ScMgLa2 (Pmm2, no. 25) by r2SCAN → crystal density 4.816 g/cm³, average distance from each atom to its closest neighbor 3.340 angstrom, lattice parameter a 3.460 angstrom, lattice parameter b 4.981 angstrom, unit-cell edge length c 6.942 angstrom, average distance from the Sc site to its 12 nearest neighbors 3.463 angstrom
HgCd2STe2 (Cm, no. 8) by r2SCAN → crystal density 6.202 g/cm³, average distance from each atom to its closest neighbor 2.655 angstrom, lattice parameter a 14.87 angstrom, lattice parameter b 4.493 angstrom, unit-cell edge length c 6.304 angstrom, conventional-cell β 115.0 degrees
Mg3RhAg2 (P4/mmm, no. 123) by r2SCAN → crystal density 6.404 g/cm³, average distance from each atom to its closest neighbor 2.771 angstrom, lattice parameter a 3.153 angstrom, unit-cell edge length c 10.21 angstrom, average distance from the Rh site to its 8 nearest neighbors 2.668 angstrom
BaSrMgB2O6 (Cm) by r2SCAN → crystal density 4.623 g/cm³, average distance from each atom to its closest neighbor 1.678 angstrom, lattice parameter a 9.230 angstrom, lattice parameter b 5.222 angstrom, unit-cell edge length c 6.206 angstrom, conventional-cell β 118.2 degrees
MoAl5 (P-62m) by r2SCAN → crystal density 4.181 g/cm³, average distance from each atom to its closest neighbor 2.712 angstrom, lattice parameter a 4.773 angstrom, unit-cell edge length c 4.647 angstrom, average distance from the Mo site to its 12 nearest neighbors 2.772 angstrom; vs expt.: MoAl5 (phase not stated): density 3.981 g/cm³ (X-ray)
TeAsBr (P63mc, no. 186) by HSE06+D3 → crystal density 5.476 g/cm³, average distance from each atom to its closest neighbor 2.790 angstrom, lattice parameter a 3.915 angstrom, unit-cell edge length c 12.90 angstrom, average distance from the Br site to its 3 nearest neighbors 2.869 angstrom
Cu2CdSnS2TeSe (P1, no. 1) by r2SCAN → crystal density 5.418 g/cm³, average distance from each atom to its closest neighbor 2.406 angstrom, lattice parameter a 5.800 angstrom, lattice parameter b 5.827 angstrom, unit-cell edge length c 6.984 angstrom, Se–neighbour distance averaged over the 4 closest atoms 2.555 angstrom
cubic double perovskite Sr2AlTaO6, -2.4% uniaxial strain along [001] by HSE06 → crystal density 6.832 g/cm³, average distance from each atom to its closest neighbor 2.069 angstrom, shortest center-to-vertex distance in the Al coordination polyhedron 1.848 angstrom, longest Al–X distance (X = first-shell neighbor) 1.935 angstrom, strain averaged over the two transverse directions 0.692 %
MgZn3Se4 (Amm2, no. 38) by r2SCAN → crystal density 4.495 g/cm³, average distance from each atom to its closest neighbor 2.456 angstrom, lattice parameter a 4.082 angstrom, lattice parameter b 9.805 angstrom, unit-cell edge length c 9.901 angstrom, Mg–neighbour distance averaged over the 4 closest atoms 2.545 angstrom
Er4Au3Li (P4/mmm, no. 123) by PBEsol (remark: not the ground state) → crystal density 11.35 g/cm³, average distance from each atom to its closest neighbor 3.056 angstrom, lattice parameter a 3.579 angstrom, unit-cell edge length c 14.47 angstrom, average distance from the Er site to its 14 nearest neighbors 3.318 angstrom
Hf5InPt4 (C2/m) by PBEsol → crystal density 14.39 g/cm³, average distance from each atom to its closest neighbor 2.688 angstrom, lattice parameter a 13.78 angstrom, lattice parameter b 4.552 angstrom, unit-cell edge length c 7.840 angstrom, conventional-cell β 123.0 degrees
Nb2RuCu (P4/mmm, no. 123) by r2SCAN → crystal density 9.601 g/cm³, average distance from each atom to its closest neighbor 2.758 angstrom, lattice parameter a 3.987 angstrom, unit-cell edge length c 3.813 angstrom, average distance from the Cu site to its 12 nearest neighbors 2.779 angstrom